Calculated properties

Q: What does ωB97M(2)//PBE0-D3(BJ) give for gaseous Mn(iPrCp)2 (remark: a ground state's spin is unsure)?
A: The energy of the sextet relative to the doublet is 118.3 kJ/mol.